When an In atom (bonded to 5 O; 3.16 Å from the defect) at an O vacancy holding two H (charge +2; as one H on metal and a hydroxyl; the missing O was bonded to 3 In and 1 Ga; nearest metals Ga at 1.9 Å, In at 2.3 Å, In at 2.4 Å, In at 2.6 Å and In at 3.5 Å) in InGaZnO$_4$ in a low-density amorphous state at 5.53 g/cm³ is calculated with r²SCAN (remark: such values missed their lab check, which had only other elements; a learned potential made the glass; includes a lasting rearrangement of the glass), the C_Q(¹¹⁵In) is 363 MHz and the electric field gradient asymmetry parameter is 0.39.

When an In atom (with a share of the trapped electrons; neighbours O at 2.13, 2.28, 2.32 and 2.37 Å; nearest metal Ga at 2.81 Å; 1.89 Å from the defect) at an O vacancy (charge 0; the missing O was bonded to 2 In and 1 Ga; nearest metals Ga at 1.6 Å, In at 1.9 Å, In at 2.6 Å, Zn at 2.7 Å and Zn at 2.9 Å) in amorphous In-Ga-Zn oxide (In:Ga:Zn = 2:1:1) is calculated with r²SCAN (remark: such values missed their lab check, which had only other elements; a learned potential made the glass; the sign means little, as η is near 1), the C_Q(¹¹⁵In) is -350 MHz and the electric field gradient asymmetry parameter is 0.99.

When an In atom (bonded to 6 O; 3.39 Å from the defect) at an O vacancy holding one H (charge +1; as H on metal; the missing O was bonded to 2 In, 1 Ga and 1 Zn; nearest metals In at 2.1 Å, Zn at 2.2 Å, In at 2.2 Å, Ga at 2.4 Å and In at 3.6 Å) in a-InGaZnO (In:Ga:Zn = 10:1:1) is calculated with LAK on r2SCAN geometries (remark: such values missed their lab check, which had only other elements; a learned potential made the glass; the sign means little, as η is near 1), the C_Q(¹¹⁵In) is -135 MHz.

When an In atom (bonded to 5 O at 2.04 to 2.32 Å) in a-InGaZnO (In:Ga:Zn = 3:1:2) (defect-free, quenched sample 5) is calculated with r2SCAN with semicore states (remark: such values missed their lab check, which had only other elements; a learned potential made the glass; the sign means little, as η is near 1), the C_Q(¹¹⁵In) is -144 MHz.

When an In atom (bonded to 6 O; 3.86 Å from the defect) at an O vacancy holding one H (charge -1; as H on metal; the missing O was bonded to 2 In and 2 Zn; nearest metals Zn at 1.9 Å, Zn at 2.0 Å, In at 2.2 Å, In at 2.4 Å and Zn at 3.3 Å) in amorphous In-Zn oxide (In:Zn = 1:2) is calculated with r²SCAN (remark: such values missed their lab check, which had only other elements; a learned potential made the glass; it may ionize in a larger cell; metals trap two of the electrons, and in HSE06 such forms are almost never as stable as charge +1; the sign means little, as η is near 1), the C_Q(¹¹⁵In) is 92 MHz and the electric field gradient asymmetry parameter is 0.97.

We ran HSE06 on r2SCAN geometries on an In atom (bonded to 5 O and 1 H; to 6 O without the defect; 2.01 Å from the defect) at interstitial H (charge -1; as H on metal; nearest metals In at 1.9 Å, In at 2.0 Å, Zn at 3.1 Å, Zn at 3.2 Å and In at 3.3 Å) in a-InGaZnO (In:Ga:Zn = 2:1:2) (remark: such values missed their lab check, which had only other elements; a learned potential made the glass; the structure isn't a minimum in HSE06; usually not the lowest form at this charge) and found that its C_Q(¹¹⁵In) is 151 MHz.

We ran r²SCAN on an In atom (bonded to 6 O; 2.81 Å from the defect) at interstitial H (charge +1; as a hydroxyl; nearest metals Zn at 2.4 Å, Zn at 2.4 Å, In at 2.7 Å, In at 2.8 Å and In at 2.8 Å) in a-InGaZnO (In:Ga:Zn = 2:1:3) (remark: such values missed their lab check, which had only other elements; a learned potential made the glass) and found that its C_Q(¹¹⁵In) is -347 MHz and its electric field gradient asymmetry parameter is 0.26.

When an In atom (bonded to 5 O; 3.12 Å from the defect) at interstitial H (charge +1; as a hydroxyl; nearest metals Zn at 2.3 Å, In at 2.4 Å, Ga at 2.5 Å, Zn at 2.7 Å and In at 3.0 Å) in a-InGaZnO (In:Ga:Zn = 4:2:3) is calculated with LAK on r2SCAN geometries (remark: such values missed their lab check, which had only other elements; a learned potential made the glass; includes a lasting rearrangement of the glass), the C_Q(¹¹⁵In) is 132 MHz.